First-principles data

Formula	Theory	Shortest bond from adsorbate C to surface Rh [Å]	Longest C-C bond length within the adsorbate [Å]
CCHCHCHCCHCHC adsorbed on Rh(111)	rev-vdW-DF2	1.96	1.50